With PET-OMAD-S (machine-learned potential), we obtain for RhAuCu4 (space group Pmmm) (+3% biaxial strain in the (001) plane, other dimensions held) a strain energy Es of 24.06 meV atom⁻¹ and an average in-plane stress (tensile positive) of 9.218 GPa.